wurtzite ZnO (P63mc), Ru on Zn's site, charge +2
functional: r2SCAN
separation between the ruthenium atom and each of its 3 nearest oxygen atoms: 1.90 angstrom
longitudinal force constant ΦL(Ru–O) for the 3 O atoms nearest to Ru: 17.5 eV/Å²
interatomic distance r(Ru–O) to the 4th closest O atom: 2.10 angstrom
Ru–O stretching force constant for the 4th nearest O atom: 4.5 eV/Å²
interatomic distance r(Ru–O) to the 5th closest O atom: 2.16 angstrom
Ru–O stretching force constant for the 5th nearest O atom: 3.9 eV/Å²